formula & space group & theory & result \\
\hline
BaMnFeAs2 & I-4m2 & DFT (r2SCAN) & number of electrons in occupied 5p states per Ba atom 6.0; occupied Ba 5p band centre relative to the VBM -13.98 eV; number of electrons in occupied 3d states per Mn atom 5.6; occupied Mn 3d band centre relative to the VBM -2.82 eV; number of electrons in occupied 3d states per Fe atom 6.6; occupied Fe 3d band centre relative to the VBM -2.97 eV \\
Bi$_4$Ga$_2$In$_3$ & C2/m, no. 12 & r²SCAN+rVV10 & number of electrons in occupied 5s states per In atom 1.5; centre of gravity of the occupied In 5s states with respect to the Fermi energy -4.55 eV; number of electrons in occupied 5p states per In atom 1.5; number of electrons in occupied 4s states per Ga atom 1.3; centre of gravity of the occupied Ga 4s states with respect to the Fermi energy -5.63 eV; number of electrons in occupied 4p states per Ga atom 1.9 \\
In$_2$MgSrI$_6$ & R3, no. 146 & r²SCAN+rVV10 & number of electrons in occupied 5s states per In atom 2.0; occupied In 5s band centre relative to the VBM -2.49 eV; number of electrons in occupied 5p states per In atom 0.9; number of electrons in occupied 5p states per I atom 5.5; occupied I 5p band centre relative to the VBM -1.85 eV \\
ZnLa$_2$As$_4$ & I$\bar{4}$m2, no. 119 & DFT (r2SCAN) & number of electrons in occupied 5d states per La atom 2.1; number of electrons in occupied 4f states per La atom 0.2; centre of gravity of the occupied La 4f states with respect to the Fermi energy -1.31 eV; number of electrons in occupied 3d states per Zn atom 9.9; centre of gravity of the occupied Zn 3d states with respect to the Fermi energy -6.99 eV; number of electrons in occupied 4s states per As atom 1.7 \\